First-principles data

At the r2SCAN+rVV10 level, the Ti<sub>i</sub> defect in clausthalite (PbSe) shows a titanium Bader net charge at a total defect charge of +4 of 1.62 e, a titanium Bader net charge at a total defect charge of +3 of 1.47 e and a titanium Bader net charge at a total defect charge of +2 of 1.41 e.